Relaxed structures from a DFT study of the reaction O-H* + Cr(acac)3 → O-Cr(acac)2* + Hacac (first ligand exchange) on α-cristobalite SiO2(101) with 4.9 single silanols per nm²

They can include metastable forms and reference structures, such as a clean host or a free molecule. Learned potentials proposed many of the starting structures, and made any amorphous part.

A slab (C10CrH29O68Si32, net moment 3 μB), relaxed in r2SCAN+rVV10 with the first 40 atoms held:
140
Lattice="12.8567 0 0 -2.0524 12.6918 0 0 0 27.5" pbc="T T F"
H 7.08 2.814 6
H 3.353 5.987 6
H -0.375 9.16 6
H 8.755 12.333 6
H 1.73 0.184 6.474
H 10.859 3.357 6.474
H 7.132 6.53 6.474
H 3.405 9.703 6.474
O 5.86 1.102 7.332
O 2.133 4.275 7.332
O 11.262 7.448 7.332
O 7.535 10.621 7.332
Si 6.589 2.542 7.355
Si 2.862 5.715 7.355
Si -0.866 8.888 7.355
Si 8.264 12.061 7.355
Si 2.254 0.295 7.843
O 9.267 0.518 7.773
Si 11.383 3.467 7.843
O 5.539 3.691 7.773
Si 7.656 6.64 7.843
O 1.812 6.864 7.773
Si 3.929 9.813 7.843
O 10.941 10.037 7.773
O 0 2.816 7.898
O 9.129 5.989 7.898
O 5.402 9.162 7.898
O 1.675 12.335 7.898
Si 5.232 0.017 8.345
O 2.383 1.84 8.29
Si 1.505 3.19 8.345
O 11.512 5.013 8.29
Si 10.634 6.363 8.345
O 7.785 8.186 8.29
Si 6.907 9.536 8.345
O 4.058 11.358 8.29
O 7.806 2.577 8.414
O 4.078 5.75 8.414
O 0.351 8.923 8.414
O 9.481 12.096 8.414
Si 9.105 1.72 8.855
O 10.408 2.676 8.864
Si 5.374 4.893 8.854
O 6.682 5.843 8.866
Si 1.652 8.071 8.854
O 2.958 9.019 8.862
Si 10.777 11.235 8.856
O -0.776 12.19 8.864
O 5.282 0.62 9.839
O 1.5 3.83 9.825
O 10.664 6.977 9.835
O 6.959 10.183 9.811
O 10.563 10.653 10.349
O 8.913 1.169 10.361
O 5.142 4.356 10.362
O 1.459 7.552 10.372
O 5.485 8.518 11.215
Si 6.269 9.94 11.237
Si 4.602 0.376 11.278
O 0.078 2.151 11.266
Si 0.847 3.577 11.276
O 9.172 5.354 11.285
Si 9.996 6.749 11.28
O 1.729 11.675 11.261
O 5.255 11.154 11.529
O 3.61 1.622 11.554
O -0.176 4.776 11.634
O 8.99 7.974 11.588
Si 9.373 1.361 11.903
Si 5.627 4.532 11.897
Si 1.929 7.756 11.909
Si 11.057 10.844 11.882
O 10.846 0.754 12.14
O 7.097 3.899 12.076
O 3.405 7.135 12.126
O -0.334 10.214 12.088
O 9.463 2.92 12.326
O 5.749 6.092 12.329
O -1.692 12.409 12.258
O 5.742 0.371 12.434
Si 12.398 1.102 12.389
O 2.035 3.599 12.372
Si 8.629 4.298 12.394
O 11.147 6.739 12.418
Si 4.956 7.499 12.364
O 2.033 9.297 12.382
O 7.423 9.958 12.366
Si 1.181 10.683 12.436
Si 3.341 2.713 12.717
Si 8.732 9.087 12.738
Si 5.034 12.206 12.741
O 8.324 0.558 12.836
Si -0.357 5.914 12.778
O 0.89 6.933 12.831
O 4.598 3.728 12.859
O 10.02 10.055 12.853
O 5.285 8.174 13.818
O 1.337 11.485 13.819
O -0.254 1.752 13.866
O 8.844 4.904 13.887
H 8.709 5.848 14.03
H 5.002 9.091 13.972
H 3.168 0.956 14.069
O 2.993 1.911 14.093
O 8.43 8.317 14.147
O 4.906 11.31 14.083
H 0.666 1.826 14.154
H 11.799 4.505 14.349
O -0.464 5.257 14.258
H 7.485 8.288 14.351
H 10.958 8.184 14.62
H 4.28 11.586 14.786
H 6.837 1.565 15.232
H 3.883 7.263 15.338
Cr 1.448 11.109 15.632
C 11.202 8.26 15.683
O -0.151 10.062 15.742
C -0.268 8.787 15.789
O 2.53 9.526 15.776
C 0.808 7.906 15.921
C 2.136 8.308 15.948
O 3.097 12.163 15.887
H 0.59 6.85 15.984
H 11.106 7.264 16.112
H 10.488 8.954 16.122
C 3.217 7.31 16.201
C 6.676 1.23 16.263
O 0.448 12.619 16.346
C 5.3 0.657 16.368
H 2.811 6.323 16.408
H 7.427 0.468 16.474
H 1.308 2.341 16.555
C 2.921 1.015 16.868
C 4.265 1.399 16.923
H 6.811 2.087 16.918
H 3.825 7.647 17.044
H 4.499 2.371 17.332
C 1.858 1.92 17.401
H 1.145 1.343 17.989
H 2.267 2.735 17.994

A slab (C10CrH29O68Si32, net moment 3 μB), relaxed in r2SCAN+rVV10 with the first 40 atoms held:
140
Lattice="12.8567 0 0 -2.0524 12.6918 0 0 0 27.5" pbc="T T F"
H 7.08 2.814 6
H 3.353 5.987 6
H -0.375 9.16 6
H 8.755 12.333 6
H 1.73 0.184 6.474
H 10.859 3.357 6.474
H 7.132 6.53 6.474
H 3.405 9.703 6.474
O 5.86 1.102 7.332
O 2.133 4.275 7.332
O 11.262 7.448 7.332
O 7.535 10.621 7.332
Si 6.589 2.542 7.355
Si 2.862 5.715 7.355
Si -0.866 8.888 7.355
Si 8.264 12.061 7.355
Si 2.254 0.294 7.843
O 9.266 0.518 7.774
Si 11.383 3.467 7.843
O 5.539 3.691 7.774
Si 7.656 6.64 7.843
O 1.812 6.864 7.774
Si 3.929 9.813 7.843
O 10.942 10.037 7.774
O 0 2.816 7.898
O 9.129 5.989 7.898
O 5.402 9.162 7.898
O 1.675 12.335 7.898
Si 5.232 0.017 8.345
O 2.383 1.84 8.29
Si 1.505 3.19 8.345
O 11.512 5.013 8.29
Si 10.634 6.363 8.345
O 7.785 8.186 8.29
Si 6.907 9.536 8.345
O 4.058 11.358 8.29
O 7.806 2.577 8.414
O 4.078 5.75 8.414
O 0.351 8.923 8.414
O 9.48 12.096 8.414
Si 9.102 1.718 8.849
Si 10.778 11.238 8.845
O 10.407 2.672 8.866
Si 5.376 4.892 8.856
O 6.683 5.843 8.867
Si 1.649 8.07 8.864
O 2.961 9.01 8.861
O -0.777 12.196 8.865
O 5.268 0.67 9.818
O 1.555 3.823 9.828
O 10.644 6.973 9.843
O 6.969 10.146 9.831
O 8.885 1.133 10.338
O 10.56 10.647 10.328
O 5.172 4.337 10.365
O 1.431 7.571 10.388
O 0.073 2.159 11.21
O 1.896 11.555 11.165
Si 4.657 0.306 11.264
Si 0.892 3.551 11.265
O 9.256 5.289 11.309
Si 10.022 6.717 11.309
O 5.567 8.438 11.273
Si 6.334 9.867 11.28
O -0.098 4.764 11.631
O 5.295 11.055 11.599
O 3.576 1.455 11.657
O 9.002 7.909 11.687
Si -1.732 10.843 11.829
Si 9.409 1.293 11.859
Si 5.665 4.487 11.901
Si 1.936 7.743 11.923
O 10.89 0.677 12.014
O -0.259 10.229 11.974
O 7.141 3.872 12.094
O 3.411 7.097 12.052
O -1.636 12.411 12.219
Si 12.422 1.083 12.313
O 9.513 2.849 12.283
O 5.844 0.382 12.359
O 2.064 3.503 12.388
Si 8.683 4.231 12.399
O 5.727 6.025 12.383
O 11.202 6.727 12.417
Si 4.948 7.441 12.397
O 2.05 9.266 12.448
O 7.497 9.909 12.401
Si 1.244 10.688 12.401
Si 3.379 2.633 12.717
Si 5.078 12.171 12.746
O 8.415 0.471 12.832
O 4.648 3.619 12.832
Si -0.326 5.883 12.78
Si 8.832 9.082 12.796
O 10.114 10.061 12.822
O 0.927 6.895 12.871
O 1.347 11.574 13.703
O -0.227 1.767 13.778
O 8.793 4.841 13.9
O 5.178 8.085 13.874
H 4.937 9.01 14.016
O 4.833 11.383 14.142
O 3.096 1.889 14.184
H -0.445 4.184 14.219
O -0.597 5.136 14.204
H 9.664 5.121 14.202
O 8.692 8.493 14.302
H 0.25 1.183 14.405
H 7.868 8.032 14.492
H 9.493 12.075 14.529
H 4.128 11.793 14.683
H 7.217 1.887 14.796
H 2.719 2.466 14.859
O -0.861 12.55 15.182
Cr 1.107 12.673 15.229
O 5.102 0.317 15.423
C -1.535 11.505 15.503
C 9.832 11.638 15.469
H 9.34 10.68 15.612
H 7.663 0.543 15.827
C 7.116 1.486 15.809
C -0.958 10.308 15.929
H 1.547 8.446 16.027
C 5.665 1.257 16.087
H 11.245 9.457 16.05
C 0.377 10.173 16.318
O 1.238 11.117 16.326
H 9.534 12.324 16.268
H 7.559 2.193 16.506
O 2.829 1.184 16.763
C 0.887 8.851 16.8
C 5.011 2.064 17.023
H 0.086 8.14 16.983
C 3.66 1.952 17.354
H 5.604 2.796 17.551
H 1.488 8.991 17.698
H 2.209 3.312 18.117
C 3.089 2.773 18.47
H 3.811 3.476 18.879
H 2.751 2.101 19.262

A slab (C10CrH29O68Si32, net moment 3 μB), relaxed in r2SCAN+rVV10 with the first 40 atoms held:
140
Lattice="12.8567 0 0 -2.0524 12.6918 0 0 0 27.5" pbc="T T F"
H 7.08 2.814 6
H 3.353 5.987 6
H -0.375 9.16 6
H 8.755 12.333 6
H 1.73 0.184 6.474
H 10.859 3.357 6.474
H 7.132 6.53 6.474
H 3.405 9.703 6.474
O 5.86 1.102 7.332
O 2.133 4.275 7.332
O 11.262 7.448 7.332
O 7.535 10.621 7.332
Si 6.589 2.542 7.355
Si 2.862 5.715 7.355
Si -0.866 8.888 7.355
Si 8.264 12.061 7.355
Si 2.254 0.294 7.843
O 9.266 0.518 7.774
Si 11.383 3.467 7.843
O 5.539 3.691 7.774
Si 7.656 6.64 7.843
O 1.812 6.864 7.774
Si 3.929 9.813 7.843
O 10.942 10.037 7.774
O 0 2.816 7.898
O 9.129 5.989 7.898
O 5.402 9.162 7.898
O 1.675 12.335 7.898
Si 5.232 0.017 8.345
O 2.383 1.84 8.29
Si 1.505 3.19 8.345
O 11.512 5.013 8.29
Si 10.634 6.363 8.345
O 7.785 8.186 8.29
Si 6.907 9.536 8.345
O 4.058 11.358 8.29
O 7.806 2.577 8.414
O 4.078 5.75 8.414
O 0.351 8.923 8.414
O 9.48 12.096 8.414
Si 9.106 1.718 8.854
O 10.407 2.676 8.864
Si 5.377 4.893 8.854
O 6.68 5.848 8.864
Si 1.648 8.064 8.852
O 2.954 9.016 8.865
Si 10.782 11.24 8.851
O -0.775 12.197 8.864
O 5.227 0.668 9.82
O 1.553 3.855 9.806
O 10.64 6.994 9.833
O 6.926 10.166 9.829
O 1.426 7.483 10.342
O 8.936 1.132 10.354
O 5.187 4.33 10.358
O 10.606 10.675 10.355
O 0.099 2.17 11.184
Si 0.869 3.596 11.233
Si 4.595 0.421 11.282
O 9.181 5.372 11.295
Si 9.988 6.776 11.291
O 5.454 8.551 11.295
Si 6.273 9.95 11.284
O 1.805 11.674 11.286
O -0.173 4.787 11.547
O 3.563 1.613 11.643
O 9.001 8.005 11.639
O 5.279 11.177 11.618
Si 9.426 1.361 11.883
Si 5.662 4.533 11.893
Si 1.931 7.67 11.869
Si -1.739 10.891 11.878
O 3.403 7.032 12.047
O 10.906 0.768 12.141
O 7.127 3.904 12.133
O -0.281 10.257 12.119
O 9.524 2.931 12.232
Si 12.46 1.146 12.343
O 5.784 6.097 12.288
O 2.074 9.225 12.266
O -1.62 12.459 12.254
O 5.803 0.503 12.356
O 2.017 3.63 12.365
Si 8.668 4.292 12.395
O 11.165 6.765 12.407
Si 4.925 7.459 12.376
O 7.444 9.958 12.399
Si 1.272 10.627 12.421
Si -0.375 5.88 12.726
Si 3.328 2.766 12.761
O 4.611 3.75 12.844
O 0.896 6.874 12.831
Si 8.79 9.143 12.777
O 10.054 10.146 12.845
Si 5.045 12.312 12.753
O 8.401 0.574 12.86
O -0.148 1.869 13.788
O 8.842 4.893 13.894
O 5.153 8.044 13.879
O 1.572 11.276 13.852
H 4.942 8.97 14.043
H 0.748 1.77 14.148
O -0.682 5.096 14.124
O 2.936 2.132 14.199
H -0.417 4.167 14.158
H 9.749 5.037 14.19
O 4.729 11.603 14.189
O 8.643 8.494 14.258
H 7.863 7.946 14.397
H 3.774 11.602 14.355
H 3.469 1.421 14.6
H 10.966 7.556 14.925
H 9.34 12.521 15.051
O 0.216 9.565 15.478
Cr 0.939 11.332 15.608
O -0.751 12.162 15.645
O 4.097 0.263 15.807
H -0.384 7.193 15.794
C 11.564 7.787 15.811
C -0.975 9.243 15.802
C -1.853 11.545 15.931
H 6.183 1.829 16.044
C 9.796 12.419 16.04
H 4.726 2.802 16.102
C 10.873 10.174 16.086
H 9.888 9.786 16.297
H 12.122 0.725 16.376
C 5.317 2.076 16.665
H 10.95 7.53 16.675
H 9.055 11.976 16.704
C 4.51 0.839 16.88
O 0.995 11.103 17.546
H 5.652 2.521 17.598
C 4.254 0.359 18.162
C 1.499 11.869 18.43
H 4.646 0.918 18.999
C 1.315 11.411 19.845
H 1.808 10.445 19.971
H 0.252 11.25 20.032
H 1.715 12.118 20.567

A slab (C15CrH37O70Si32, net moment 3 μB), relaxed in r2SCAN+rVV10 with the first 40 atoms held:
155
Lattice="12.8567 0 0 -2.0524 12.6918 0 0 0 27.5" pbc="T T F"
H 7.08 2.814 6
H 3.353 5.987 6
H -0.375 9.16 6
H 8.755 12.333 6
H 1.73 0.184 6.474
H 10.859 3.357 6.474
H 7.132 6.53 6.474
H 3.405 9.703 6.474
O 5.86 1.102 7.332
O 2.133 4.275 7.332
O 11.262 7.448 7.332
O 7.535 10.621 7.332
Si 6.589 2.542 7.355
Si 2.862 5.715 7.355
Si -0.866 8.888 7.355
Si 8.264 12.061 7.355
Si 2.254 0.295 7.843
O 9.267 0.518 7.773
Si 11.383 3.467 7.843
O 5.539 3.691 7.773
Si 7.656 6.64 7.843
O 1.812 6.864 7.773
Si 3.929 9.813 7.843
O 10.941 10.037 7.773
O 0 2.816 7.898
O 9.129 5.989 7.898
O 5.402 9.162 7.898
O 1.675 12.335 7.898
Si 5.232 0.017 8.345
O 2.383 1.84 8.29
Si 1.505 3.19 8.345
O 11.512 5.013 8.29
Si 10.634 6.363 8.345
O 7.785 8.186 8.29
Si 6.907 9.536 8.345
O 4.058 11.358 8.29
O 7.806 2.577 8.414
O 4.078 5.75 8.414
O 0.351 8.923 8.414
O 9.481 12.096 8.414
Si 9.107 1.72 8.848
Si 1.649 8.066 8.85
Si 10.778 11.239 8.848
O 10.407 2.677 8.864
Si 5.376 4.892 8.856
O 6.681 5.845 8.865
O 2.954 9.018 8.865
O -0.772 12.19 8.865
O 5.249 0.639 9.836
O 1.561 3.849 9.813
O 10.645 6.986 9.835
O 6.94 10.162 9.829
O 8.927 1.132 10.341
O 1.442 7.492 10.346
O 10.551 10.676 10.343
O 5.173 4.328 10.359
O 0.163 2.105 11.16
Si 0.906 3.542 11.247
Si 4.647 0.353 11.305
O 9.232 5.319 11.292
Si 10.02 6.735 11.3
O 5.541 8.463 11.266
Si 6.32 9.886 11.288
O 1.843 11.613 11.284
O -0.147 4.708 11.611
O 3.602 1.524 11.691
O 9.021 7.941 11.679
O 5.28 11.062 11.659
Si 9.444 1.326 11.862
Si 5.672 4.486 11.892
Si 1.956 7.643 11.871
Si -1.745 10.85 11.85
O 3.439 7.035 12.043
O -0.28 10.196 11.965
O 10.93 0.732 12.066
O 7.145 3.857 12.079
Si 12.475 1.101 12.315
O 9.535 2.886 12.263
O 5.787 6.035 12.337
O 2.066 9.189 12.337
O -1.601 12.41 12.265
O 5.843 0.4 12.392
O 2.062 3.553 12.376
Si 8.679 4.252 12.383
O 11.21 6.725 12.396
Si 4.972 7.426 12.376
O 7.49 9.913 12.397
Si 1.235 10.58 12.379
O 8.435 0.509 12.819
Si 3.364 2.686 12.792
O 4.648 3.672 12.85
Si -0.345 5.839 12.755
O 0.942 6.819 12.828
Si 8.826 9.094 12.808
O 10.098 10.088 12.849
Si 5.098 12.212 12.782
O -0.179 1.851 13.755
O 1.311 11.289 13.824
O 8.785 4.869 13.882
O 5.208 8.046 13.864
H 5.033 8.982 14.026
H 0.731 1.85 14.088
O 2.963 2.068 14.241
H 6.313 2.122 14.196
H -0.453 4.176 14.231
O -0.644 5.12 14.184
H 9.661 5.123 14.194
O 4.889 11.468 14.203
O 8.672 8.478 14.298
H 7.863 7.984 14.462
H 3.367 1.267 14.599
H 2.326 8.404 14.571
H 1.741 10.883 14.604
H -0.928 12.27 14.826
H 4.425 11.982 14.894
H 7.78 1.686 15.053
C 6.835 2.229 15.148
H 7.053 3.28 15.321
C 2.523 8.148 15.611
H 3.133 7.25 15.658
C -1.277 12.289 15.86
H 10.694 11.664 15.954
O 5.627 0.415 16.051
H 0.514 0.63 16.102
H 1.549 7.954 16.071
O 2.579 10.448 16.091
C 6.032 1.622 16.249
C 3.147 9.311 16.306
O 0.928 12.509 16.623
C -0.157 11.844 16.741
C 4.255 9.14 17.127
H 4.705 8.159 17.159
C 5.783 2.357 17.405
H 6.145 3.375 17.429
Cr 2.647 11.955 17.362
H -1.321 10.304 17.63
C -0.349 10.776 17.626
C 4.877 10.176 17.845
H 6.97 10.466 17.929
O 4.409 11.349 17.979
C 5.119 1.874 18.539
H 6.463 8.876 18.523
C 6.204 9.932 18.497
C 0.597 10.332 18.552
O 4.664 0.696 18.672
O 1.788 10.774 18.65
H 0.934 8.431 19.439
H -0.783 8.905 19.41
C 0.235 9.264 19.541
H 6.199 10.347 19.505
H 5.334 3.763 19.57
C 4.913 2.773 19.722
H 3.843 2.858 19.919
H 5.363 2.312 20.603
H 0.356 9.658 20.551

A slab (C15CrH37O70Si32, net moment 3 μB), relaxed in r2SCAN+rVV10 with the first 40 atoms held:
155
Lattice="12.8567 0 0 -2.0524 12.6918 0 0 0 27.5" pbc="T T F"
H 7.08 2.814 6
H 3.353 5.987 6
H -0.375 9.16 6
H 8.755 12.333 6
H 1.73 0.184 6.474
H 10.859 3.357 6.474
H 7.132 6.53 6.474
H 3.405 9.703 6.474
O 5.86 1.102 7.332
O 2.133 4.275 7.332
O 11.262 7.448 7.332
O 7.535 10.621 7.332
Si 6.589 2.542 7.355
Si 2.862 5.715 7.355
Si -0.866 8.888 7.355
Si 8.264 12.061 7.355
Si 2.254 0.295 7.843
O 9.267 0.518 7.773
Si 11.383 3.467 7.843
O 5.539 3.691 7.773
Si 7.656 6.64 7.843
O 1.812 6.864 7.773
Si 3.929 9.813 7.843
O 10.941 10.037 7.773
O 0 2.816 7.898
O 9.129 5.989 7.898
O 5.402 9.162 7.898
O 1.675 12.335 7.898
Si 5.232 0.017 8.345
O 2.383 1.84 8.29
Si 1.505 3.19 8.345
O 11.512 5.013 8.29
Si 10.634 6.363 8.345
O 7.785 8.186 8.29
Si 6.907 9.536 8.345
O 4.058 11.358 8.29
O 7.806 2.577 8.414
O 4.078 5.75 8.414
O 0.351 8.923 8.414
O 9.481 12.096 8.414
Si 9.107 1.719 8.849
Si 1.649 8.066 8.85
Si 10.778 11.239 8.848
O 10.407 2.677 8.864
Si 5.376 4.892 8.856
O 6.681 5.845 8.865
O 2.954 9.018 8.866
O -0.773 12.19 8.865
O 5.249 0.641 9.834
O 1.56 3.847 9.814
O 10.644 6.987 9.835
O 6.938 10.161 9.83
O 8.93 1.132 10.341
O 1.441 7.492 10.346
O 10.551 10.674 10.341
O 5.173 4.328 10.359
O 0.16 2.106 11.164
Si 0.906 3.542 11.249
Si 4.645 0.353 11.302
O 9.233 5.317 11.289
Si 10.02 6.733 11.3
O 5.54 8.463 11.269
Si 6.319 9.885 11.29
O 1.843 11.612 11.278
O -0.145 4.709 11.612
O 3.599 1.523 11.688
O 9.018 7.938 11.681
O 5.281 11.061 11.664
Si -1.745 10.848 11.847
Si 9.444 1.325 11.864
Si 5.671 4.485 11.893
Si 1.955 7.643 11.871
O 3.437 7.033 12.042
O -0.279 10.193 11.961
O 10.931 0.731 12.071
O 7.145 3.858 12.08
Si 12.476 1.098 12.318
O 9.536 2.885 12.264
O 5.785 6.034 12.339
O 2.066 9.189 12.336
O -1.599 12.408 12.26
O 5.841 0.401 12.389
O 2.062 3.552 12.378
Si 8.68 4.251 12.382
O 11.209 6.723 12.397
Si 4.97 7.424 12.378
O 7.491 9.911 12.398
Si 1.235 10.58 12.375
O 8.433 0.509 12.819
Si 3.363 2.683 12.791
O 4.648 3.668 12.848
Si -0.345 5.84 12.756
O 0.94 6.822 12.828
Si 8.827 9.092 12.809
O 10.099 10.087 12.847
Si 5.095 12.214 12.784
O -0.173 1.842 13.76
O 1.311 11.295 13.816
O 8.789 4.872 13.879
O 5.202 8.041 13.867
H 5.033 8.977 14.032
H 0.738 1.84 14.093
O 2.964 2.061 14.238
H 6.303 2.117 14.19
H -0.442 4.179 14.237
O -0.644 5.121 14.185
H 9.668 5.116 14.192
O 4.881 11.476 14.207
O 8.679 8.481 14.301
H 7.884 7.963 14.462
H 3.368 1.257 14.59
H 2.304 8.39 14.582
H 1.728 10.886 14.602
H -0.959 12.211 14.816
H 4.396 11.986 14.886
H 7.761 1.681 15.065
C 6.816 2.226 15.147
H 7.035 3.277 15.319
C 2.525 8.145 15.62
H 3.15 7.258 15.663
C -1.318 12.208 15.847
H 10.675 11.552 15.927
O 5.57 0.427 16.031
H 0.436 0.537 16.094
H 1.563 7.939 16.101
O 2.556 10.451 16.084
C 6.001 1.623 16.242
C 3.142 9.322 16.297
O 0.879 12.482 16.619
C -0.19 11.791 16.733
H 4.735 8.201 17.127
C 4.266 9.174 17.1
C 5.767 2.353 17.405
H 6.151 3.362 17.439
Cr 2.611 11.96 17.351
H -1.319 10.223 17.621
C -0.359 10.72 17.618
C 4.877 10.222 17.808
H 6.938 10.671 17.975
O 4.386 11.384 17.952
H 6.559 8.978 18.352
C 6.214 10.004 18.449
C 5.084 1.877 18.53
C 0.597 10.299 18.547
O 1.778 10.768 18.644
O 4.611 0.705 18.654
H 0.978 8.405 19.428
H -0.75 8.839 19.403
C 0.26 9.221 19.533
H 6.161 10.284 19.502
H 5.326 3.758 19.568
C 4.874 2.779 19.71
H 3.802 2.896 19.879
H 0.374 9.615 20.545
H 5.288 2.307 20.602

A slab (C15CrH37O70Si32, net moment 3 μB), relaxed in r2SCAN+rVV10 with the first 40 atoms held:
155
Lattice="12.8567 0 0 -2.0524 12.6918 0 0 0 27.5" pbc="T T F"
H 7.08 2.814 6
H 3.353 5.987 6
H -0.375 9.16 6
H 8.755 12.333 6
H 1.73 0.184 6.474
H 10.859 3.357 6.474
H 7.132 6.53 6.474
H 3.405 9.703 6.474
O 5.86 1.102 7.332
O 2.133 4.275 7.332
O 11.262 7.448 7.332
O 7.535 10.621 7.332
Si 6.589 2.542 7.355
Si 2.862 5.715 7.355
Si -0.866 8.888 7.355
Si 8.264 12.061 7.355
Si 2.254 0.295 7.843
O 9.267 0.518 7.773
Si 11.383 3.467 7.843
O 5.539 3.691 7.773
Si 7.656 6.64 7.843
O 1.812 6.864 7.773
Si 3.929 9.813 7.843
O 10.941 10.037 7.773
O 0 2.816 7.898
O 9.129 5.989 7.898
O 5.402 9.162 7.898
O 1.675 12.335 7.898
Si 5.232 0.017 8.345
O 2.383 1.84 8.29
Si 1.505 3.19 8.345
O 11.512 5.013 8.29
Si 10.634 6.363 8.345
O 7.785 8.186 8.29
Si 6.907 9.536 8.345
O 4.058 11.358 8.29
O 7.806 2.577 8.414
O 4.078 5.75 8.414
O 0.351 8.923 8.414
O 9.481 12.096 8.414
Si 9.107 1.72 8.849
Si 1.649 8.066 8.85
Si 10.778 11.239 8.848
O 10.407 2.677 8.864
Si 5.376 4.892 8.856
O 6.681 5.845 8.865
O 2.954 9.018 8.865
O -0.773 12.19 8.865
O 5.249 0.641 9.835
O 1.561 3.848 9.813
O 10.644 6.986 9.835
O 6.938 10.163 9.83
O 8.928 1.132 10.341
O 1.442 7.492 10.346
O 10.551 10.675 10.342
O 5.173 4.327 10.359
O 0.161 2.105 11.161
Si 0.906 3.542 11.248
Si 4.646 0.352 11.303
O 9.233 5.318 11.293
Si 10.021 6.734 11.301
O 5.543 8.461 11.266
Si 6.32 9.885 11.288
O 1.844 11.611 11.278
O -0.146 4.708 11.611
O 3.6 1.522 11.69
O 9.02 7.939 11.682
O 5.28 11.059 11.662
Si -1.745 10.849 11.849
Si 9.444 1.325 11.863
Si 5.671 4.484 11.893
Si 1.957 7.642 11.871
O 3.44 7.035 12.042
O -0.279 10.195 11.963
O 10.93 0.731 12.068
O 7.145 3.856 12.08
Si 12.475 1.1 12.316
O 9.535 2.885 12.264
O 5.786 6.033 12.338
O 2.067 9.189 12.336
O -1.6 12.409 12.262
O 5.842 0.399 12.39
O 2.062 3.551 12.376
Si 8.68 4.25 12.384
O 11.211 6.724 12.396
Si 4.973 7.425 12.376
O 7.491 9.913 12.397
Si 1.236 10.58 12.376
O 8.434 0.508 12.819
Si 3.363 2.683 12.791
O 4.648 3.668 12.849
Si -0.343 5.839 12.756
O 0.943 6.819 12.828
Si 8.827 9.094 12.809
O 10.099 10.088 12.848
Si 5.096 12.212 12.783
O -0.177 1.848 13.756
O 1.313 11.293 13.818
O 8.786 4.868 13.883
O 5.208 8.045 13.864
H 5.035 8.981 14.026
H 0.733 1.846 14.09
O 2.963 2.063 14.239
H 6.309 2.123 14.192
H -0.449 4.176 14.233
O -0.642 5.12 14.184
H 9.663 5.118 14.195
O 4.885 11.472 14.206
O 8.675 8.481 14.3
H 7.87 7.98 14.464
H 3.362 1.258 14.593
H 2.334 8.396 14.573
H 1.737 10.885 14.601
H -0.947 12.237 14.807
H 4.41 11.985 14.891
H 7.766 1.682 15.065
C 6.821 2.228 15.148
H 7.042 3.279 15.322
C 2.534 8.148 15.614
H 3.151 7.256 15.666
C -1.305 12.238 15.838
H 10.681 11.591 15.919
O 5.592 0.422 16.04
H 0.46 0.571 16.086
H 1.562 7.949 16.077
O 2.568 10.451 16.086
C 6.007 1.625 16.243
C 3.146 9.319 16.304
O 0.894 12.493 16.611
C -0.182 11.812 16.725
C 4.256 9.163 17.126
H 4.717 8.187 17.16
C 5.755 2.361 17.398
H 6.124 3.376 17.426
Cr 2.618 11.961 17.354
H -1.327 10.256 17.612
C -0.363 10.743 17.61
C 4.863 10.206 17.846
H 6.944 10.565 17.995
O 4.383 11.374 17.977
C 5.079 1.882 18.527
H 6.482 8.928 18.493
C 6.185 9.974 18.513
C 0.586 10.315 18.543
O 1.77 10.775 18.645
O 4.616 0.707 18.657
H 0.94 8.416 19.425
H -0.78 8.877 19.404
C 0.235 9.243 19.531
H 6.141 10.335 19.541
H 5.289 3.774 19.556
C 4.869 2.783 19.708
H 3.799 2.866 19.905
H 0.359 9.638 20.542
H 5.321 2.324 20.59
